Simulation summary

r2SCAN+rVV10 run on VSe2 (C2/m) finished: minimum vanadium–selenium bond distance d_min = 2.47 Å
r2SCAN run on NiCa2Si3 (Fmmm) finished: B_0 = 77 GPa
r2SCAN+rVV10 run on AgTl4Na3Cl8 (R-3m) finished: VBM-referenced center of mass of the occupied Cl 3p partial DOS = -2.55 eV
r2SCAN run on SnAg2Ca (Pmmn) finished: ρλ product along the least favorable axis = 43.6 ×10⁻¹⁶ Ω m²
r2SCAN run on Sn7NiLa3 (Amm2) finished: formation energy from the elements = -0.66 eV/atom
r2SCAN run on AlGa2Mg8 (Immm) finished: shear modulus = 17.4 GPa, Young's modulus E = 46.6 GPa, transverse contraction ratio = 0.34, density ρ = 2.65 g/cm3, bulk modulus = 47.1 GPa, universal elastic anisotropy (A_U) = 3.8
r2SCAN run on Au2Pd2V (I4/mmm) finished: Re ε_r at 633 nm wavelength = -8.9, imaginary part of the dielectric constant at a wavelength of 633 nm = 23
r2SCAN run on Zn3Au2Ag8 (P-1) finished: Ag 4d electron count per atom (filled states) = 9.9, centre of gravity of the occupied Ag 4d states with respect to the Fermi energy = -4.90 eV, Au 5d electron count per atom (filled states) = 9.8, centre of gravity of the occupied Au 5d states with respect to the Fermi energy = -4.38 eV, Zn 3d electron count per atom (filled states) = 10, centre of gravity of the occupied Zn 3d states with respect to the Fermi energy = -7.70 eV
r2SCAN run on Pd5Sn (Cmme) finished: Re ε_r at 633 nm wavelength = -9.9, imaginary part of the dielectric constant at a wavelength of 633 nm = 19
r2SCAN run on Ni5Si2 (C2/c) finished: Re ε_r at 633 nm wavelength = -4.9, imaginary part of the dielectric constant at a wavelength of 633 nm = 16
r2SCAN run on Fe2NdGe2 (I4/mmm) finished: L* value = 73, a* (CIELAB colour) = 0.00, yellowness (b*) = 5, chroma (C*_ab) = 5
r2SCAN run on ZrK2O3 (Pnma) finished: bulk/shear modulus ratio = 2.01, longitudinal speed of sound = 4.98 km s⁻¹, transverse sound velocity = 2.72 km s⁻¹, average sound velocity = 3.04 km s⁻¹, θ_D = 346 K, amorphous limit of the lattice thermal conductivity = 0.85 W/(m·K)
r2SCAN+rVV10 run on MnTeI (Pmmn) finished: ħω_p = 2.86 eV, √⟨v_F²⟩ = 4.29 ×10⁵ m/s, interconnect figure of merit ρλ = 28.3 ×10⁻¹⁶ Ω m², minimum plasma frequency = 2.45 eV, maximum plasma frequency = 3.42 eV, resistivity scaling figure of merit ρλ for the best axis = 23.5 ×10⁻¹⁶ Ω m²
r2SCAN+U+rVV10 run on FeTl2SbF6 (P2_1/m) finished: magnitude of the Sb quadrupole coupling constant = 822 MHz, highest nuclear quadrupole resonance frequency of antimony = 247 MHz
r2SCAN+rVV10 run on C7H13Cl2Mo2NO6 (P-1) finished: minimum hydrogen–oxygen bond distance d_min = 0.98 Å, minimum nitrogen–hydrogen bond distance d_min = 1.03 Å, minimum hydrogen–carbon bond distance d_min = 1.08 Å, minimum carbon–oxygen bond distance d_min = 1.42 Å, minimum molybdenum–oxygen bond distance d_min = 1.68 Å, minimum hydrogen–chlorine bond distance d_min = 2.08 Å
r2SCAN+U run on CrSr2BaF8 (P-1) finished: B_0 = 50 GPa